Simulation summary

At the r²SCAN+U level, cobalt gallate (Imma) shows a Co-site Vzz of 10.8 ×10²¹ V/m², an asymmetry parameter η of the Co EFG tensor of 0.78, a size of the Co NMR quadrupolar coupling CQ of 109 MHz and a highest nuclear quadrupole resonance frequency of cobalt of 21.9 MHz.
According to r²SCAN, CuRhNiHf (Pmmm) has a Hf-site Vzz of 2.91 ×10²¹ V/m², an asymmetry parameter η of the Hf EFG tensor of 0.02, a size of the Hf NMR quadrupolar coupling CQ of 237 MHz, a highest nuclear quadrupole resonance frequency of hafnium of 50.8 MHz, a Ni-site Vzz of 3.84 ×10²¹ V/m² and an asymmetry parameter η of the Ni EFG tensor of 0.98.
According to r²SCAN+rVV10, C14H26CdN2O14S2 (P-1) has a N-site Vzz of -9.18 ×10²¹ V/m², an asymmetry parameter η of the N EFG tensor of 0.28, a size of the N NMR quadrupolar coupling CQ of 4.54 MHz, a highest nuclear quadrupole resonance frequency of nitrogen of 3.72 MHz, a Cd-site Vzz of -3.31 ×10²¹ V/m² and an asymmetry parameter η of the Cd EFG tensor of 0.29.
At the r²SCAN+rVV10 level, PbRb2Te2 (P2_1/c) shows a Pb-site Vzz of -23.0 ×10²¹ V/m² and an asymmetry parameter η of the Pb EFG tensor of 0.87.
According to r²SCAN, IrRh5Ti2 (Pbam) has a Ti-site Vzz of 0.26 ×10²¹ V/m², an asymmetry parameter η of the Ti EFG tensor of 0.44, a size of the Ti NMR quadrupolar coupling CQ of 1.58 MHz and a highest nuclear quadrupole resonance frequency of titanium of 0.331 MHz.
According to r²SCAN, Bi4Pd2Ir (C2/m) has a Pd-site Vzz of -4.15 ×10²¹ V/m², an asymmetry parameter η of the Pd EFG tensor of 0.54, a size of the Pd NMR quadrupolar coupling CQ of 66.2 MHz and a highest nuclear quadrupole resonance frequency of palladium of 18.9 MHz.
At the r²SCAN+U level, CaFeTiP3O12 (R3c) shows a Ca-site Vzz of -5.21 ×10²¹ V/m², an asymmetry parameter η of the Ca EFG tensor of 0.00, a size of the Ca NMR quadrupolar coupling CQ of 5.14 MHz, a highest nuclear quadrupole resonance frequency of calcium of 1.10 MHz, a Fe-site Vzz of 1.28 ×10²¹ V/m² and an asymmetry parameter η of the Fe EFG tensor of 0.00.
According to r²SCAN, ordered Ag2In2.5Ga0.5 (C2/m) has a Ga-site Vzz of -7.89 ×10²¹ V/m², an asymmetry parameter η of the Ga EFG tensor of 0.24, a size of the Ga NMR quadrupolar coupling CQ of 32.6 MHz and a highest nuclear quadrupole resonance frequency of gallium of 16.5 MHz.
At the r²SCAN level, InCsSiO4 (Imm2) shows an In-site Vzz of -7.17 ×10²¹ V/m², an asymmetry parameter η of the In EFG tensor of 0.26, a size of the In NMR quadrupolar coupling CQ of 134 MHz, a highest nuclear quadrupole resonance frequency of indium of 22.2 MHz, a Si-site Vzz of 2.28 ×10²¹ V/m² and an asymmetry parameter η of the Si EFG tensor of 0.25.
At the r²SCAN level, sodium zinc orthophosphate (P2_1/c) shows a Na-site Vzz of -1.03 ×10²¹ V/m², an asymmetry parameter η of the Na EFG tensor of 0.68, a size of the Na NMR quadrupolar coupling CQ of 2.59 MHz, a highest nuclear quadrupole resonance frequency of sodium of 1.39 MHz, a Zn-site Vzz of 1.42 ×10²¹ V/m² and an asymmetry parameter η of the Zn EFG tensor of 0.95.
According to r²SCAN+rVV10, RbGdCuSe3 (Cmcm) has a Rb-site Vzz of 1.71 ×10²¹ V/m², an asymmetry parameter η of the Rb EFG tensor of 0.35, a size of the Rb NMR quadrupolar coupling CQ of 5.51 MHz, a highest nuclear quadrupole resonance frequency of rubidium of 2.81 MHz, a Gd-site Vzz of 4.73 ×10²¹ V/m² and an asymmetry parameter η of the Gd EFG tensor of 0.09.
According to r²SCAN, ScY3Ge2C (Immm) has a Sc-site Vzz of -12.9 ×10²¹ V/m², an asymmetry parameter η of the Sc EFG tensor of 0.01, a size of the Sc NMR quadrupolar coupling CQ of 68.7 MHz, a highest nuclear quadrupole resonance frequency of scandium of 14.7 MHz, a Ge-site Vzz of -4.67 ×10²¹ V/m² and an asymmetry parameter η of the Ge EFG tensor of 0.88.
According to r²SCAN+U, RuNiSrO6 (C2) has a Sr-site Vzz of -5.35 ×10²¹ V/m², an asymmetry parameter η of the Sr EFG tensor of 0.35, a size of the Sr NMR quadrupolar coupling CQ of 39.4 MHz, a highest nuclear quadrupole resonance frequency of strontium of 6.51 MHz, a Ni-site Vzz of -2.39 ×10²¹ V/m² and an asymmetry parameter η of the Ni EFG tensor of 0.47.
At the r²SCAN level, Dy5Ge3B (P63/mcm) shows a Ge-site Vzz of 8.60 ×10²¹ V/m², an asymmetry parameter η of the Ge EFG tensor of 0.28, a size of the Ge NMR quadrupolar coupling CQ of 40.8 MHz, a highest nuclear quadrupole resonance frequency of germanium of 6.75 MHz, a B-site Vzz of 0.59 ×10²¹ V/m² and an asymmetry parameter η of the B EFG tensor of 0.00.
According to r²SCAN+U, FeMg3O6 (R-3) has a Mg-site Vzz of -0.90 ×10²¹ V/m², an asymmetry parameter η of the Mg EFG tensor of 0.40, a size of the Mg NMR quadrupolar coupling CQ of 4.35 MHz and a highest nuclear quadrupole resonance frequency of magnesium of 1.27 MHz.
According to r²SCAN+U+rVV10, KGe2VCl8 (P-1) has a K-site Vzz of -1.13 ×10²¹ V/m², an asymmetry parameter η of the K EFG tensor of 0.16, a size of the K NMR quadrupolar coupling CQ of 1.65 MHz, a highest nuclear quadrupole resonance frequency of potassium of 0.829 MHz, a Ge-site Vzz of -17.3 ×10²¹ V/m² and an asymmetry parameter η of the Ge EFG tensor of 0.19.
According to r²SCAN, AgZn2AlO4 (I-42m) has an Ag-site Vzz of 6.49 ×10²¹ V/m², an asymmetry parameter η of the Ag EFG tensor of 0.00, a Zn-site Vzz of 4.29 ×10²¹ V/m², an asymmetry parameter η of the Zn EFG tensor of 0.00, a size of the Zn NMR quadrupolar coupling CQ of 12.6 MHz and a highest nuclear quadrupole resonance frequency of zinc of 3.79 MHz.
At the r²SCAN level, InRa2O3Br (P4/nmm) shows an In-site Vzz of 1.95 ×10²¹ V/m², an asymmetry parameter η of the In EFG tensor of 0.00, a size of the In NMR quadrupolar coupling CQ of 36.3 MHz, a highest nuclear quadrupole resonance frequency of indium of 6.06 MHz, a Br-site Vzz of 4.81 ×10²¹ V/m² and an asymmetry parameter η of the Br EFG tensor of 0.00.
According to r²SCAN, La4Ag2GaAl (R-3m) has an Al-site Vzz of -0.13 ×10²¹ V/m², an asymmetry parameter η of the Al EFG tensor of 0.00, a size of the Al NMR quadrupolar coupling CQ of 0.464 MHz and a highest nuclear quadrupole resonance frequency of aluminum of 0.139 MHz.
According to r²SCAN+rVV10, Sr3MgI6Br2 (C2/m) has a Mg-site Vzz of -0.31 ×10²¹ V/m², an asymmetry parameter η of the Mg EFG tensor of 0.56, a size of the Mg NMR quadrupolar coupling CQ of 1.51 MHz, a highest nuclear quadrupole resonance frequency of magnesium of 0.430 MHz, a Br-site Vzz of -8.21 ×10²¹ V/m² and an asymmetry parameter η of the Br EFG tensor of 0.77.
At the r²SCAN level, NaInC2O6 (R-3) shows a Na-site Vzz of -0.67 ×10²¹ V/m², an asymmetry parameter η of the Na EFG tensor of 0.00, a size of the Na NMR quadrupolar coupling CQ of 1.69 MHz, a highest nuclear quadrupole resonance frequency of sodium of 0.845 MHz, an In-site Vzz of 0.00 ×10²¹ V/m² and a C-site Vzz of 3.02 ×10²¹ V/m².
According to r²SCAN+rVV10, RhMgF6 (C2/m) has a Mg-site Vzz of -1.37 ×10²¹ V/m², an asymmetry parameter η of the Mg EFG tensor of 0.48, a size of the Mg NMR quadrupolar coupling CQ of 6.59 MHz, a highest nuclear quadrupole resonance frequency of magnesium of 1.90 MHz, a Rh-site Vzz of -23.9 ×10²¹ V/m² and an asymmetry parameter η of the Rh EFG tensor of 0.03.
At the r²SCAN level, SiP2O7 (P63/m) shows a Si-site Vzz of 0.175 ×10²¹ V/m², an asymmetry parameter η of the Si EFG tensor of 0.00, a P-site Vzz of 4.39 ×10²¹ V/m² and an asymmetry parameter η of the P EFG tensor of 0.00.
According to r²SCAN, Y4Ga6Al7 (Im-3m) has an Y-site Vzz of 5.80 ×10²¹ V/m², an asymmetry parameter η of the Y EFG tensor of 0.00, a Ga-site Vzz of 2.86 ×10²¹ V/m², an asymmetry parameter η of the Ga EFG tensor of 0.00, a size of the Ga NMR quadrupolar coupling CQ of 11.8 MHz and a highest nuclear quadrupole resonance frequency of gallium of 5.91 MHz.
At the r²SCAN+rVV10 level, C7H3NF2 (P-1) shows a N-site Vzz of -8.17 ×10²¹ V/m², an asymmetry parameter η of the N EFG tensor of 0.21, a size of the N NMR quadrupolar coupling CQ of 4.04 MHz and a highest nuclear quadrupole resonance frequency of nitrogen of 3.24 MHz.
According to r²SCAN+rVV10, FeOTe (Pmma) has a Te-site Vzz of -48.8 ×10²¹ V/m² and an asymmetry parameter η of the Te EFG tensor of 0.38.
At the r²SCAN+rVV10 level, AgYBaS3 (P2_1/m) shows an Y-site Vzz of 2.79 ×10²¹ V/m² and an asymmetry parameter η of the Y EFG tensor of 0.79.
According to r²SCAN, AuNiGe2 (P-3m1) has a Ni-site Vzz of -1.23 ×10²¹ V/m², an asymmetry parameter η of the Ni EFG tensor of 0.00, a size of the Ni NMR quadrupolar coupling CQ of 4.81 MHz, a highest nuclear quadrupole resonance frequency of nickel of 2.40 MHz, a Ge-site Vzz of 5.31 ×10²¹ V/m² and an asymmetry parameter η of the Ge EFG tensor of 0.00.
At the r²SCAN level, Zr4Hf3MgN8 (R-3m) shows a Mg-site Vzz of 0.05 ×10²¹ V/m², an asymmetry parameter η of the Mg EFG tensor of 0.00, a size of the Mg NMR quadrupolar coupling CQ of 0.247 MHz, a highest nuclear quadrupole resonance frequency of magnesium of 0.074 MHz, a Hf-site Vzz of 2.34 ×10²¹ V/m² and an asymmetry parameter η of the Hf EFG tensor of 0.93.
According to r²SCAN, RbCO2N5 (Cc) has a Rb-site Vzz of 1.19 ×10²¹ V/m², an asymmetry parameter η of the Rb EFG tensor of 0.46, a size of the Rb NMR quadrupolar coupling CQ of 3.83 MHz, a highest nuclear quadrupole resonance frequency of rubidium of 1.98 MHz, a C-site Vzz of 1.59 ×10²¹ V/m² and an asymmetry parameter η of the C EFG tensor of 0.15.
According to r²SCAN, ZnRhNb (Imm2) has a Nb-site Vzz of -0.42 ×10²¹ V/m², an asymmetry parameter η of the Nb EFG tensor of 0.36, a size of the Nb NMR quadrupolar coupling CQ of 3.26 MHz, a highest nuclear quadrupole resonance frequency of niobium of 0.538 MHz, a Rh-site Vzz of -4.46 ×10²¹ V/m² and an asymmetry parameter η of the Rh EFG tensor of 0.04.
At the r²SCAN level, Cu2CeSr2Se5 (C2/m) shows a Sr-site Vzz of 3.87 ×10²¹ V/m², an asymmetry parameter η of the Sr EFG tensor of 0.26, a size of the Sr NMR quadrupolar coupling CQ of 28.5 MHz, a highest nuclear quadrupole resonance frequency of strontium of 4.73 MHz, a Cu-site Vzz of 1.34 ×10²¹ V/m² and an asymmetry parameter η of the Cu EFG tensor of 0.24.